Computed values

Compound & Space group & Functional & Opposite-spin valence band edge below the VBM [eV] & Opposite-spin conduction band edge above the CBM [eV] \\
\hline
trigonal PuCdRbBr$_{6}$ & P$\bar{3}$1c & r²SCAN+U & 1.03 & 1.14 \\